Simulation summary

- Ga$_{3}$PdLa in Cmcm: r2SCAN number of 5d electrons per lanthanum atom in filled states 2.1, band center ε_5d − E$_{F}$ of occupied La states -2.50 eV, number of 4f electrons per lanthanum atom in filled states 0.2, band center ε_4f − E$_{F}$ of occupied La states -1.74 eV, number of 4d electrons per palladium atom in filled states 9.2, band center ε_4d − E$_{F}$ of occupied Pd states -3.55 eV